First-principles data

| formula | space group | system | functional | remark | result |
|---|---|---|---|---|---|
| anatase TiO2 | I41/amd, No. 141 | K in an interstitial position | r2SCAN with HSE06 band edges | a lower state may be missing | max. stable charge state q 1 e; lowest thermodynamically stable charge state 0.00 e |
| reaction Ni(CH2CHCH2)2* + H* → Ni(CH2CHCH2)* + CH3CHCH2* on the Ni/Si-terminated NiSi(111) surface | - | - | harmonic transition-state theory on RPBE//rev-vdW-DF2 | a much lower path may exist | log10(kf/s⁻¹) at 200 °C, per site at unit coverages -4.3; log10(kf/s⁻¹) at 300 °C, per site at unit coverages -1.2; log10(kf/s⁻¹) at 400 °C, per site at unit coverages 0.9; log10 of the backward rate constant in site⁻¹ s⁻¹ at 300 °C and unit coverages -10.2 |
| zinc-blende GaP | F-43m, No. 216 | substitutional Cl impurity at the P site | HSE | - | shortest Cl–Ga separation, defect charge +2 2.60 Å; magnitude of the Cl displacement from its lattice site for defect charge +2 0.07 Å; shortest Cl–Ga separation, defect charge -2 2.25 Å; magnitude of the Cl displacement from its lattice site for defect charge -2 1.39 Å |
| cubic InP | F-43m, No. 216 | Cu in an interstitial position, charge +1, no free-carrier scattering, 1e20 defects/cm³ | r2SCAN + T-matrix and Boltzmann transport | this method missed its lab check on dopants that give free carriers; the defect's scattering is probably a little low; rough, as an atom is too loosely held to be harmonic | thermal conductivity (lattice part, 200 K) 35.9 W/(m K); thermal conductivity (lattice part, 400 K) 20.0 W/(m K); thermal conductivity (lattice part, 600 K) 13.9 W/(m K) |
| monoclinic ZrO2 | P21/c | Ca on Zr's site next to interstitial H, charge -1, C1 symmetry, local vibrational mode: the 2nd highest of 2, a bend or wag of H across its bond to O | r²SCAN | - | fraction of the mode's kinetic energy localized on the defect's H atom 0.97 |
| Br-substituted a-HfO2, 3.3 of the initial 6.7 OH per nm² exchanged for Br | - | 1.20 nm² cell | r2SCAN+rVV10 | a rebuilt layer, which a real surface needn't reach; one patch of a glass that a learned potential made | ΔE_vac vs. the unmodified surface (referenced to the potential deep in the slab) 1.56 eV |
| Sc in place of Al paired with O in place of N at the 180° domain wall on (21-30) in wurtzite AlN | - | an IDB* with a kink every 2½ cells, whose step moves those kinks, charge +1, defect at (0.333, 0.667, 0) and (0.667, 0.333, 0) of the non-polar parent's cell, one defect per 82 Å² of wall | LDA on r2SCAN+rVV10 geometries | not checked against measurements | intrinsic domain-wall motion barrier (no defect) for the same wall area 0.976 eV |
| MoSi2 | I4/mmm, No. 139 | freestanding 0.78-nm-thick (001)-oriented thin film, 6 atomic layers, both faces Si-terminated and cut 1.29 Å above the next Mo layer | PBEsol on rescaled r2SCAN geometries | this method missed its lab check on elements' work functions | work function 4.48 eV |
| loss of one Cl atom from adsorbed SiClI3 to the surface, forming SiI3* and Cl*, on Si-terminated TiSi2 (C54) (111) | - | - | RPBE//rev-vdW-DF2 | only an estimate, as no saddle converged; the reactant is unbound in this method, so this means little | Ea from the adsorbed reactant 0.43 eV |
| reaction RhCp(CO)2* → Rh(cyclo[CCHCHCHCH])(CO)2* + H* on Al/Rh-terminated RhAl(110) | - | - | harmonic transition-state theory on rev-vdW-DF2 | this method missed its lab check on barriers | log10(k1/s⁻¹), forward step, T = 200 °C 6.2; log10(k1/s⁻¹), forward step, T = 300 °C 7.3; log10(k1/s⁻¹), forward step, T = 400 °C 8.2; log10 of the backward rate constant in site⁻¹ s⁻¹ at 300 °C and unit coverages 4.9; log10 γ at 300 °C, γ = reaction probability per gas-surface collision 0.0 |
| AlCl/IrAl(110), Al/Ir-terminated surface | - | 1.02 nm² cell | rev-vdW-DF2 | not checked against measurements | average E_ads at 7.8 adsorbates/nm², negative for exothermic adsorption -3.03 eV; average E_ads at 8.8 adsorbates/nm², negative for exothermic adsorption -2.91 eV |
| amorphous phase of In-Ga-Zn-O with 5:1:6 cation stoichiometry | - | hydroxyl's O at interstitial H (charge +1) | HSE06 ΔSCF on r2SCAN geometries | a learned potential made the glass; some sites include a lasting rearrangement of the glass | 1σ spread of the O 1s core-level binding-energy shift over 16 sites 0.36 eV |
| non-crystalline InGaZnO4 | - | O atom (bonded to 2 Ga and 1 Zn; 2.93 Å from the defect) at interstitial H (charge -1; as H on metal; nearest metals Ga at 1.6 Å, Zn at 2.0 Å, Ga at 2.8 Å, In at 3.0 Å and Ga at 3.3 Å) | r²SCAN | not checked against measurements; a learned potential made the glass; usually not the lowest form at this charge; includes a lasting rearrangement of the glass; without the cell's charged background, about 0.2 eV higher per unit of positive charge; with the core hole its sign may differ | initial-state ΔBE(O 1s) vs. the O mean in the defect-free film -0.41 eV; ΔEB(O 1s, initial state) with respect to the same site in the defect-free cell -0.19 eV |
| solid C20H28N8Si (SMILES Cc1cc(C)n([Si](n2nc(C)cc2C)(n2nc(C)cc2C)n2nc(C)cc2C)n1) | - | molecular crystal, space group P-1, 4 formula units per primitive cell | PBE0-D4//rev-vdW-DF2 | the same calculation in rev-vdW-DF2 missed its lab check on differences between like compounds | vibrationless sublimation energy Δ_subE at 0 K 131.5 kJ mol⁻¹; enthalpy of sublimation at 298 K, estimated as the static sublimation energy minus 2RT 126.5 kJ mol⁻¹; D4 dispersion contribution to the static sublimation energy 151.6 kJ mol⁻¹ |
| SiOCH model surface of methylated a-SiO2 (2.8 Si-CH3/nm², 1.4 OH/nm²) | - | H2O adsorbed on a full inhibitor layer of acetic acid (bound by AcOH + OH* → C2H3O2* + H2O; 0.7 per nm²), 1.45 nm² cell | optB88-vdW//r2SCAN+rVV10 | r2SCAN+rVV10 missed its lab check on layers' densities and losses; one patch of a glass that a learned potential made; the slab may have a lower form | non-dissociative adsorption energy (negative if bound) -0.54 eV |
| wurtzite GaN | P63mc, No. 186 | substitutional As impurity at the N site next to a Ga vacancy, in its lowest form at each charge | DD-r2SCAN | not checked against measurements | relaxation volume ΔV_rel of the -3 charge state, Fermi energy at the valence band edge 14.1 Å³; Ω_rel for q = -3 with EF at the conduction-band minimum -4.0 Å³; strain derivative of the defect formation energy, dE_f/dε, for biaxial tension in the (001) plane, q = -3, EF at the VBM -186 meV/%; dE_f/dε for uniaxial stress ∥ [100] (ε > 0 in tension, q = -3, EF = E_VBM, min. over orientations) -82 meV/%; max ∂E_form/∂ε for [100] uniaxial stress, tension positive, maximum taken over orientations, charge state q = -3, εF = VBM -53 meV/% |
| aqueous-phase oxidation of InCl2(H2O)-AsH2 (a model cluster for InAs) with Br2 at the In-As bond | - | 3 further explicit waters, etchant at 1 mol/L, one-step oxidation | PBE0-D3(BJ)/SMD//B3LYP-D4 | this method missed its lab check; includes the metal's uptake of water; the metal may hold too few waters | Gibbs free energy of the reactant complex relative to the separated reactants at 25 °C 8.2 kJ mol⁻¹; relative Gibbs energy of the post-reaction complex (25 °C, separated reactants as zero) -182.8 kJ mol⁻¹ |
| a-Si3N4 with an areal density of 4.3 per nm² for NH2 and 4.3 per nm² for NH | - | tetraisopropoxohafnium adsorbed, 2.33 nm² cell, gas at 10 Pa | transition-state theory on optB88-vdW//r2SCAN+rVV10 | not checked against measurements; one patch of a glass that a learned potential made; the slab has a lower form | lg θeq for molecular adsorption at 250 °C, with no reactions considered -0.1 |
| InAl7N8 | Cm | interstitial Na, an ordered alloy | r²SCAN | - | shortest Na–N separation, defect charge +1 2.10 Å |
| aqueous conversion of [Sn(C3H2O4)(OH)2(H2O)2] (octahedral, singlet, ligand bound by 2 carboxyl O) to [Sn(C3H3O4)(OH)3(H2O)2] (octahedral, singlet, ligand bound by 1 carboxyl O, protonated at carboxyl O) | - | balanced by liquid water; ligand, in any protonation state: malonate | r2SCAN-D4/SMD//B3LYP-D4 with no outer waters | not checked against measurements | standard Gibbs energy difference (products − reactants) at 25 °C 10.2 kJ mol⁻¹ |
| MoN | Pnma | Ti migration by the vacancy mechanism, on Mo's site, paired with a vacancy of Mo, axes b < c < a | optB86b-vdW on r2SCAN geometries | the same calculation in r2SCAN missed its lab check; the perfect host can distort, which makes this less sure | diffusion activation energy at constant vacancy concentration 2.87 eV |
| the reaction cyclo[C(C(CH2)2)CCHC(CH3)CHCH]* + O* → cyclo[C(C(CH)(CH2))CCHC(CH3)CHCH]* + OH* on Ru(10-15) | - | - | harmonic transition-state theory on r2SCAN+rVV10//rev-vdW-DF2 | the same calculation in rev-vdW-DF2 missed its lab check on barriers | log10(kf/s⁻¹) at 200 °C, per site at unit coverages -1.2; log10(kf/s⁻¹) at 300 °C, per site at unit coverages 1.3; log10(kf/s⁻¹) at 400 °C, per site at unit coverages 3.1; log10 of the backward rate constant in site⁻¹ s⁻¹ at 300 °C and unit coverages 1.1 |
| gas-phase electron-impact dissociative ionization Ga(AsH3) + e⁻ → AsH3⁺ + Ga + 2e⁻ | - | - | ωB97M-V//ωB97X-D3(BJ) | not checked against measurements | thermochemical threshold Eth(0 K) 9.80 eV |
| GaAs | F-43m, No. 216 | C substituting for Ga at the As core of a 90° Shockley partial, Burgers vector 1/6⟨112⟩, line along ⟨110⟩, glide plane (111), core structure: glide set, with the double-period reconstruction, one defect per 16.0 Å of line | r²SCAN | not checked against measurements; includes the potential of a charged line, which depends on the cell | (+1/-1) transition level above the bulk valence band maximum for the defect at the dislocation core 0.25 eV; (-1/-3) transition level above the bulk valence band maximum for the defect at the dislocation core 0.52 eV |